Computed values

## Mg3WN4 (No. 12)
MACE-MPA-0 (machine-learned potential) results
shear modulus (Hill average): 43.78 GPa
Young's modulus (Hill average): 110.8 GPa
Poisson's ratio (Hill average): 0.266
longitudinal speed of sound in a polycrystal: 5.201 km/s
transverse speed of sound in a polycrystal: 2.937 km/s
elastic Debye temperature: 415.9 K

## NiReS4 (No. 65)
PBEsol+DMFT results
largest lasting moment of a d shell in the paramagnet: 0.134 μB
largest instantaneous moment of a d shell: 1.117 μB
mass enhancement of the quasiparticles: 1.088

## AuAlS2 (No. 84)
LDA results
mean electron mass: 0.71 electron masses

## Ga2SiGeO6 (No. 157), at 3 GPa
HSE06+BSE results
refractive index at 589 nm with excitons: 1.943

## AgTeO3 (No. 11)
PBEsol results
lattice constant a: 5.422 Å
lattice constant b: 7.433 Å
lattice constant c: 6.869 Å
density: 6.931 g/cm³
mean distance to the nearest neighbour: 1.998 Å
β of the conventional cell: 101.1 °

## Co3PtN (P-4m2)
MACE-MPA-0 (machine-learned potential) results
remark: not the ground state
elastic Debye temperature: 450.3 K

## Mg2HgS2Te (Cmc21)
HSE06 results
calculated smallest direct gap: 2.484 eV

## Sc2Au4Cd3 (No. 164)
HSEsol results
calculated band gap: 0.0 eV

## Pu2C3-type diyttrium tricarbide, at 4 GPa
r2SCAN results
volume: 14 Å³ per atom

## MgMoF6 (No. 163)
HSE06 results
lattice constant a: 5.068 Å
lattice constant c: 9.518 Å
density: 3.674 g/cm³
mean distance to the nearest neighbour: 1.959 Å
shortest distance from F to its first shell of neighbours: 1.953 Å
longest distance from F to its first shell of neighbours: 2.001 Å

## K2CdPb (No. 63)
PBEsol results
bulk modulus: 14 GPa

## ZnGaAlS4 (No. 82)
PBEsol+D3(BJ) results
mean electron mass: 0.25 electron masses